With HISS, we obtain for a Ti atom occupying a Si lattice site next to a C monovacancy in 4H-SiC (on a hexagonal C lattice site and a quasi-cubic Si lattice site, total spin moment 1 μB in the -1 charge state and 0 μB in the -2 charge state) (remark: such values missed their lab check) a FWHM at 0 K of the luminescence from hole capture by a centre of charge -2 of 0.41 eV.
Calculations on a B atom (in B2H6; bonded to 3 H, and to O of the surface) of reacted B2H6 (rearranged) on amorphous Al2O3 with 7.2 OH groups/nm² (adsorbate coverage of 0.90 per nm²) with r2SCAN ΔSCF on r2SCAN+rVV10 geometries (remark: not checked against measurements; one small patch, and a learned potential made the glass; the surface is metastable, as it has a lower form; other products may be lower) yield a B 1s binding energy shift relative to B bonded to 4 H and B in gas-phase B2H6 of -1.28 eV, a B 1s BE shift due to initial-state effects (ref. B bound to 4 H and B in B2H6 vapour) of 0.01 eV and a core-hole screening contribution to the B 1s binding energy shift with respect to B bound to 4 H and another B in gaseous B2H6 of -1.29 eV.
With transition-state theory on ωB97M(2)//PBE0-D3(BJ), we obtain for the gas-phase reaction BBr3 + H2O → BBr2(OH) + HBr (remark: not checked against measurements; the barrier from the reactants' complex may be much higher) a decadic logarithm of the rate per molecule (s⁻¹) at T = 200 °C with 100 Pa of the co-reactant of -1.0, a decadic logarithm of the rate per molecule (s⁻¹) at T = 300 °C with 100 Pa of the co-reactant of -0.3 and a decadic logarithm of the rate per molecule (s⁻¹) at T = 400 °C with 100 Pa of the co-reactant of 0.2.
Calculations on the reaction MoCp(CO)* → Mo(Cp)* + CO* on Mo(111) with rev-vdW-DF2 (remark: this method missed its lab check) yield a reaction barrier measured from the adsorbed reactant of 0.12 eV.
Calculations on the band of the Ge-H stretch of GeH bonded to B, Ge and two Si (one mode per cell) at the reacting site after the step BH3(g) → BH2* + H* (at the two atoms of one dimer (bare Ge and bare Ge)) on pristine Si(001)(2×1) (simulation cell of 2.4 nm²) with r2SCAN+rVV10 (remark: the product may have lower forms) yield a d_avg of the bonds involved in the stretching mode of 1.549 Å and a Cartesian force constant of the bonded pair projected onto the bond axis of 14.2 eV/Å².
With r2SCAN, we obtain for an O atom (bonded to 3 In and 1 Zn; 3.95 Å from the defect) at an O vacancy holding one H (charge +1; as H on metal; the missing O was bonded to 3 In and 1 Zn; nearest metals Zn at 2.0 Å, In at 2.1 Å, In at 2.2 Å, In at 2.7 Å and Zn at 2.8 Å) in amorphous In-Zn oxide (In:Zn = 1:3) (remark: such values missed their lab check; a learned potential made the glass) a ¹⁷O quadrupole coupling constant (C_Q) of -4.08 MHz and an EFG asymmetry parameter η of 0.72.
With r2SCAN, we obtain for a N atom occupying an O lattice site next to an O monovacancy in wurtzite ZnO (lowest-energy structure on the migration pathway) (remark: a rival form or path lies close; not checked against measurements) a lowest diagonal component of the elastic dipole tensor in its principal axes, for charge state +1 and a Fermi level at the valence band edge (positive if it swells the crystal) of 9.6 eV, an intermediate principal value of the force dipole tensor (elastic dipole, positive for dilation of the crystal) in the +1 charge state, E_F at the valence band top of 11.7 eV and a largest principal value of the elastic dipole tensor in charge state +1 with the Fermi level at the VBM (positive for lattice expansion) of 12.6 eV.
Calculations on ZrO2:Ge (6.25 cat%) in the monoclinic P21/c phase (in-plane lattice fixed to the polar phase's (111) plane at +3% biaxial strain, most stable orientation of this phase, one Zr30Ge2O64 special quasirandom structure) with LDA (remark: not checked against measurements) yield a shortest axis of the pseudocubic unit cell of 4.941 Å, an intermediate edge length of the pseudocubic cell of 5.122 Å and a pseudocubic long-axis length of 5.287 Å.